DFT results

When a C atom (in CHO2; bonded to H and 2 O) of reacted HCOOH (split into CHO2 (on Si) and H (on O)) on dried amorphous SiO2, with strained, exposed Si and 1.4 free OH per nm² (coverage 0.69 per nm²) is calculated with r2SCAN on r2SCAN+rVV10 geometries (remark: one small patch, and a learned potential made the glass; the surface is metastable, as it has a lower form; other products may be lower), the C Bader charge (ground state) is 1.63 e.